Computed values

crystal & system & method & remark & result \\
\hline
gas-phase oxidative addition Rh(MeCp) + Cl2 → Rh(MeCp)Cl2 & - & PBE0-D3(BJ)//ωB97X-D3(BJ) & the same calculation in ωB97M-V missed its lab check on transition metals' reaction enthalpies & heat of reaction ΔH at 298 K -450.5 kJ mol⁻¹ \\
(2×1)-reconstructed Si(100) carrying one Cl on every dimer atom & etch step (*Si)2SiCl2 + F(g) → (*Si)SiCl2F + *Si• (F• breaking the Si-Si back bond; once the site has reacted with 1 Cl2), 1.18 nm² slab cell & rev-vdW-DF2//r2SCAN+rVV10 & not checked against measurements; includes the strain of a crowded layer; the path was followed in a higher electronic state & reaction energy with the separated reactants as the zero of energy -4.87 eV \\